First-principles data

Task: estimate the r2SCAN+rVV10 result for the band of the O-H stretch of weakly hydrogen-bonded OH bonded to Si (the higher in wavenumber of 2 such; 3 modes per cell) at the reacting site before the step O-H* + HfI4 → O-HfI3* + HI on α-cristobalite SiO2(101) with 4.9 single silanols per nm² (1.6 nm² cell) (remark: such values missed their lab check in r2SCAN+rVV10).
Answer: harmonic wavenumber (intensity-weighted mean) 3772 cm-1 and harmonic wavenumber with D in place of H 2747 cm-1

Q: What does r2SCAN+rVV10 give for the band of the Al-O stretch of OH bonded to Al and In (one mode per cell) at the reacting site before the step O-AlCl2* + H2O → O-AlCl(OH)* + HCl (earlier: AlCl3 monomer binds at O-H and loses Cl as HCl) on a-InGaZnO4 (6.9 OH/nm²) (1.2 nm² supercell) (remark: such values missed their lab check in r2SCAN+rVV10; one small patch, and a learned potential made the glass)?
A: The harmonic wavenumber is 695 cm-1 and the harmonic wavenumber with D in place of H is 695 cm-1.

Q: What does rev-vdW-DF2 give for the band of the umbrella of CH3 bonded to Al (one mode per cell) at the reacting site before the step Cl* + AlMe2* → AlMe2Cl (earlier: AlMe2Cl monomer dissociates at its bond to Cl) on Rh(111) (clean) (1.0 nm² supercell) (remark: such values missed their lab check in r2SCAN+rVV10)?
A: The harmonic wavenumber is 1160 cm-1.

Task: estimate the rev-vdW-DF2 result for the band of the bend of OH bonded to Hf (mixed with the Hf-O stretch of OH bonded to Hf; bend of OH bonded to two Hf; one mode per cell) at the reacting site before the step O-H* + SiMe3(NMe2) → O-SiMe3* + HNMe2 on a-HfO2 (6.7 OH/nm²) (1.2 nm² supercell) (remark: such values missed their lab check in r2SCAN+rVV10; one small patch, and a learned potential made the glass; less sure, as it couples to atoms that were held).
Answer: harmonic wavenumber 529 cm-1

Q: What does r2SCAN+rVV10 give for the band of the Al-O stretch of OH bonded to two Al and Hf (one mode per cell) at the reacting site after the step O-H* + HfI4 → O-HfI3* + HI on hydroxylated α-Al2O3(0001) slab bearing 15.3 bridging OH per square nanometer of surface (1.4 nm² supercell) (remark: such values missed their lab check in r2SCAN+rVV10; the product may have lower forms; less sure, as it couples to atoms that were held)?
A: The harmonic wavenumber is 632 cm-1 and the harmonic wavenumber with D in place of H is 595 cm-1.

Task: estimate the DFT (r2SCAN) result for an interstitial H atom in zinc blende ZnS [F-43m] (charge -1, C2v symmetry, local vibrational mode: the highest of 3).
Answer: harmonic wavenumber 1282 cm-1, harmonic wavenumber (64-site cell, one k-point) 1277 cm-1 and harmonic wavenumber (D in place of the defect's H) 912 cm-1

Q: What does DFT-PBEsol give for the band of the umbrella of CH3 bonded to N (mixed with the antisymmetric deformation of CH3 bonded to N; 2 modes per cell) at the reacting site after the step SiMe3(NMe2) → SiMe3* + NMe2* on O/Mo(110) (2×1), 0.5 ML in threefold hollow sites (1.1 nm² supercell) (remark: such values missed their lab check in r2SCAN+rVV10; the product may have lower forms)?
A: The harmonic wavenumber (intensity-weighted mean) is 1326 cm-1.

Task: estimate the r2SCAN+rVV10 result for the band of the symmetric W-N stretch of N bonded to two C and two W (mixed with the torsion of CH3 bonded to N; one mode per cell) at the reacting site after the step SiMe3(NMe2) → SiMe3* + NMe2* on W(110), with half a layer of O in threefold hollows (2×1) (1.1 nm² cell) (remark: such values missed their lab check in r2SCAN+rVV10; the product may have lower forms).
Answer: harmonic wavenumber 327 cm-1 and harmonic wavenumber with D in place of H 299 cm-1

Task: estimate the DFT-PBEsol result for the band of the antisymmetric stretch of H bonded to Ge and Si (one mode per cell) at the reacting site after the step Ge2H6(g) → Ge2H5* + H* (at the two atoms of one dimer (bare Si and bare Ge)) on Si(001)-2×1 surface without adsorbates (2.4 nm² supercell) (remark: the product may have lower forms).
Answer: harmonic wavenumber 1628 cm-1

Task: estimate the DFT-PBEsol result for the band of the antisymmetric Ge-H stretch of GeH3 bonded to Si (4 modes per cell) at the reacting site after the step Ge2H6(g) → GeH3* + GeH3* (at the two atoms of one dimer (bare Si and bare Si)) on otherwise H-covered Si0.5Ge0.5(001)-2×1 (2.5 nm² cell) (remark: the product may have lower forms).
Answer: harmonic wavenumber (intensity-weighted mean) 2081 cm-1

Q: What does DFT (r2SCAN) give for the Mg-P pair (Mg_In–P_In) in InP (charge +1, Cs symmetry, local vibrational mode: the highest of 12 found about its light atoms) (remark: further local modes may be missing)?
A: The harmonic wavenumber is 398 cm-1 and the harmonic wavenumber (64-site cell, one k-point) is 399 cm-1.

Q: What does rev-vdW-DF2 give for the band of the bend of NH bonded to two Si (the lower in wavenumber of 2 such; one mode per cell) at the reacting site before the step N-H* + N-Hf(NH2)3* → (N)2Hf(NH2)2* + NH3 (earlier: HfCl4 binds at N-H and loses Cl as HCl, then NH3 replaces the grafted group's Cl with NH2, releasing HCl (three times)) on β-phase Si3N4 (0001) surface with areal densities of 6.0 NH2/nm² and 6.0 NH/nm² (1.5 nm² supercell) (remark: such values missed their lab check in r2SCAN+rVV10)?
A: The harmonic wavenumber is 1183 cm-1.

Q: What does RPBE at r2SCAN's lattice give for an O-for-As substitution in GaAs (charge +1, C3v symmetry, local vibrational mode: the highest of 2, 2-fold degenerate)?
A: The harmonic wavenumber (64-site cell, one k-point) is 375 cm-1.

Q: What does DFT-PBEsol give for the band of the umbrella of CH3 bonded to N (one mode per cell) at the reacting site after the step SiMe3(NMe2) → SiMe3* + NMe2* on bare Au(111) (1.2 nm² cell) (remark: such values missed their lab check in r2SCAN+rVV10; the real surface's full reconstruction is left out; the product may have lower forms)?
A: The harmonic wavenumber is 1342 cm-1.

Task: estimate the RPBE at r2SCAN's lattice result for the In-Mg pair (In_Ga–Mg_Ga) in GaN (charge -1, Cs symmetry, local vibrational mode: the 2nd highest of 3, in a phonon gap) (remark: its lab check passed, but had no case like this).
Answer: harmonic wavenumber 363 cm-1

Task: estimate the rev-vdW-DF2 result for the band of the C-O stretch of CO bonded to Ru (mixed with the C-O stretch of CO bonded to Al; the higher in wavenumber of 2 such; one mode per cell) at the reacting site after the step Ru(dmbd)(CO)3 → Ru(dmbd)(CO)2* + CO* (dmbd = 2,3-dimethylbutadiene) on bare Al(111) (1.1 nm² cell) (remark: such values missed their lab check in r2SCAN+rVV10; the product may have lower forms).
Answer: harmonic wavenumber 1951 cm-1

Q: What does r2SCAN+rVV10 give for the band of the rock of CH3 bonded to Ru and Si (the 2nd highest in wavenumber of 3 such; one mode per cell) at the reacting site after the step SiHMe3 → SiMe3* + H* on Ru(0001) (clean) (1.0 nm² supercell) (remark: such values missed their lab check in r2SCAN+rVV10; the product may have lower forms)?
A: The harmonic wavenumber is 768 cm-1.

Task: estimate the DFT-PBEsol result for the C-Ti pair (C_S–Ti_Mo) in 2H-MoS2 (2H polytype, at the measured lattice, charge 0, Cs symmetry, local vibrational mode: the 2nd highest of 3).
Answer: harmonic wavenumber 590 cm-1

Q: What does HSE06 at r2SCAN's lattice give for Be on Si's site in 4H-SiC [P63mc] (4H polytype, charge -2, C3v symmetry, local vibrational mode: the 2nd highest of 3, mostly of atoms other than the defect's Be, in a phonon gap) (remark: its lab check passed, but had no case like this)?
A: The harmonic wavenumber is 663 cm-1.

Task: estimate the rev-vdW-DF2 result for the band of the umbrella of CH3 bonded to Ir (one mode per cell) at the reacting site after the step GaMe3 → GaMe2* + Me* on Ir(111) (clean) (1.0 nm² supercell) (remark: such values missed their lab check in r2SCAN+rVV10; the product may have lower forms).
Answer: harmonic wavenumber 1168 cm-1

Task: estimate the DFT-PBEsol result for the band of the antisymmetric La-O stretch of O bonded to Hf and three La (one mode per cell) at the reacting site after the step HfCl4 → HfCl3* + Cl* on bare h-La2O3(0001) (1.2 nm² supercell) (remark: such values missed their lab check in r2SCAN+rVV10; other bonds also changed, which the equation doesn't show; the product may have lower forms; less sure, as it couples to atoms that were held).
Answer: harmonic wavenumber 381 cm-1

Task: estimate the HSE06 at r2SCAN's lattice result for the N-P pair (N_O–P_Ge) in alpha-quartz GeO2 [P3121] (charge 0, C1 symmetry, local vibrational mode: the 3rd highest of 7, shared by the defect's P and N, in a phonon gap) (remark: its lab check passed, but had no case like this).
Answer: harmonic wavenumber 741 cm-1

Task: estimate the PBEsol at r2SCAN's lattice result for Cl on Te's site next to P on Te's site in zinc-blende CdTe [F-43m] (charge 0, Cs symmetry, local vibrational mode: the 2nd highest of 4).
Answer: harmonic wavenumber (64-site cell, one k-point) 297 cm-1